Calculated properties

tetragonal Fe<sub>2</sub>AlSi in P4/mmm; DFT-r2SCAN; site moments (Fe) 0.22 μB
monoclinic Na<sub>2</sub>CaPuBr<sub>8</sub> in P2/m; r2SCAN+rVV10; hole mass (at 12° from [101]) 7.9 m_e; hole mass (at 8° from [10−1]) 9.5 m_e
PaO(PO4) in C2/c; DFT-HSE06; calculated least direct gap 5.02 eV; calculated band gap with spin-orbit coupling 4.72 eV; calculated least direct gap with spin-orbit coupling 4.72 eV
orthorhombic HfPt<sub>2</sub>Zn in Pmmn; DFT-r2SCAN; reflectance (450 nm) 48 %; reflectance (550 nm) 52 %; reflectance (633 nm) 55 %; reflectance (650 nm) 55 %
cubic Ho<sub>4</sub>FeGa<sub>12</sub> in Im-3m; DFT-r2SCAN; plasma frequency 4.01 eV; rms Fermi velocity 6.31 ×10⁵ m/s; resistivity times mean free path 21.0 ×10⁻¹⁶ Ω m²; spin polarisation of current -22 %
tetragonal Zr<sub>12</sub>TaIn<sub>3</sub> in P4/mmm; DFT-r2SCAN; nearest neighbours (Zr–Ta) 3.12 Å; nearest neighbours (Zr–Zr) 3.12 Å; nearest neighbours (Zr–In) 3.15 Å
orthorhombic PuCl<sub>4</sub> in Cmmm; DFT-HSE06; calculated least direct gap 2.65 eV
orthorhombic Ca<sub>6</sub>CuIn<sub>5</sub> in Cmmm; DFT-r2SCAN; interband ε2 (0.5 eV) 41; interband ε2 (0.75 eV) 19; interband ε2 (1 eV) 13; interband ε2 (1.25 eV) 13; interband ε2 (1.5 eV) 13; interband ε2 (2 eV) 11
rhombohedral KIn(SeO<sub>4</sub>)<sub>2</sub> in R-3; DFT-r2SCAN; calculated band gap 3.7 eV
Y2Ga3Al3(BO3)8 in P1; DFT-r2SCAN; electrons per atom (filled shells, Al 3p) 0.7; band centre from the valence band top (filled shells, Al 3p) -4.50 eV; electrons per atom (filled shells, B 2p) 1.0; band centre from the valence band top (filled shells, B 2p) -4.66 eV; electrons per atom (filled shells, O 2p) 5.0; band centre from the valence band top (filled shells, O 2p) -2.95 eV
triclinic C<sub>11</sub>H<sub>7</sub>ClFN<sub>3</sub>O in P-1; r2SCAN+rVV10; energy above hull 336 meV/atom; cohesive energy 5.17 eV/atom; density 1.70 g/cm³
hexagonal MgCuGa in P-62m; DFT-r2SCAN; volume 15 Å³ per atom